Simulation summary

When PbZn4Se5 (Imm2) is calculated with PBEsol+D3(BJ) (remark: doubtful: it includes the strain energy of another functional's geometry), the formation energy is -0.47 eV per atom.
We ran PBEsol+DMFT on RuPt (P4/mmm) and found that its largest lasting moment of a d shell in the paramagnet is 0.257 μB, its largest instantaneous moment of a d shell is 1.620 μB and its mass enhancement of the quasiparticles is 1.203.